## RuIr3 [I4/mmm], Co substituting for Ir (site 2 of 2), 1 in 24
r²SCAN results
lattice parameter a: 3.819 angstrom
cell length c: 7.642 angstrom
average of the 12 shortest interatomic distances from the doping site: 2.690 angstrom
volume change per atom: -0.576 %

## γ-InSe [R3m], lutetium-for-indium substitution (site 1 of 2), substitution level 1/14
rVV10 results
calculated gap between the highest occupied and lowest unoccupied levels: 0.088 eV

## Y4S3O4 [Amm2], arsenic-for-oxygen substitution (site 2 of 3), substitution level 1/12
SevenNet-0 (machine-learned potential) results
substitution energy E_sub: 7.49 eV

## ScHfAg4 [P4/mmm]
LDA (VWN) results
density of electronic states g(E) within roughly 0.2 eV on either side of the Fermi level: 0.473 states/eV per atom

## In5NP3As(010) surface [Cm], film thickness 6.1 Å
HISS results
calculated electronic band gap: 1.72 eV

## Sc2Pd8Te [P4/mmm], neutral palladium antisite on the scandium site, 33 atoms per supercell, pure elements as reference
r²SCAN results
formation enthalpy: 3.63 eV

## MgPbSe2 [P-1], neutral vacant selenium site (next to 3 Mg and 3 Pb), 32 atoms per supercell, pure elements as reference
PBEsol results
formation enthalpy: 2.45 eV

## InGaAs2 [Amm2], (010) surface, 8.2 Å film
PBEsol results
WF: 4.49 eV

## K2HfPoO6 [Fm-3m], zirconium-for-hafnium substitution, substitution level 1/4
r2SCAN-L results
substitution energy E_sub: 0.34 eV

## Al4NP3 [Cm], germanium-for-aluminum substitution (site 3 of 4), substitution level 1/16
r²SCAN results
lattice parameter a: 12.18 angstrom
b: 3.677 angstrom
cell length c: 6.383 angstrom
average distance from the impurity site to its closest neighbour: 2.015 angstrom
volume change per atom: 0.191 %

## CaMg5Y4 [P4/mmm], (110) surface, 10.7 Å film
HSE06 results
calculated electronic band gap: 0.00 eV

## LiB6C [Amm2], Mg substituting for Li, 1 in 8
r²SCAN results
substitution energy E_sub: 1.73 eV